- MoO3-II (P21/m), +1.5% [100] uniaxial strain: rev-vdW-DF2 E_strain 1.060 meV per atom, tension-positive uniaxial stress 1.904 GPa
- CaMnSb2 (P4/nmm), (001) plane strained biaxially by +3%, remaining dimensions unchanged: SevenNet-l3i5 (machine-learned potential) E_strain 13.57 meV per atom, half-trace of the in-plane stress tensor (compression negative) 2.755 GPa
- ZnTe, [110]–[001] shear strain: +3.38%: MACE-MPA-0 (machine-learned potential) E_strain 3.057 meV per atom, shear stress σs 0.968 GPa
- TaNbZn4Tl2 (P4/mmm), -1% isotropic strain within the (110) plane: PET-OMat-S (machine-learned potential) E_strain 2.151 meV per atom, half-trace of the in-plane stress tensor (compression negative) -2.011 GPa